Computed values

[DFT (r2SCAN)] BaYS2 (No. 166), (0001) surface plane: work function = 2.6 eV
[DFT (r2SCAN)] ordered NiGe0.25Si1.75 (No. 215): calculated band gap = 0.0 eV
[DFT (r2SCAN)] K2MgSn (P21/m), (10-1) surface: surface energy = 0.3 J/m2
[the study of a defect (r2SCAN, along one configuration coordinate)] KCuMgSnS4 (P31), Ni on Cu's site: room-temperature width of the acceptor's emission band = 0.30 eV, defect's Huang-Rhys factor = 9.1